{"compound": "SmCo2Ge2", "space_group": "I4/mmm", "system": "(101) surface, 3.7 Å film", "method": "PBEsol+SOC", "net spin moment [μB per atom]": 1.34}
{"compound": "Al2V3C", "space_group": "P4132, no. 213", "system": "B-on-C substitution, 1 out of 4", "method": "DFT (PBEsol)", "density of states within about 0.4 eV of the Fermi energy [states/eV per atom]": 0.533}
{"compound": "NbAlCN", "space_group": "P3m1, no. 156", "system": "neutral antisite N on the Al sublattice (next to 4 C), 36-atom supercell, referenced to the pure elements", "method": "DFT (r2SCAN)", "formation energy [eV]": 5.73}
{"compound": "Al4Cu3PdLa2", "space_group": "P-4m2, no. 115", "system": "neutral antisite La on the Pd sublattice, 40-atom supercell", "method": "DFT (r2SCAN)", "density of states within about 0.4 eV of the Fermi energy [states/eV per atom]": 0.555}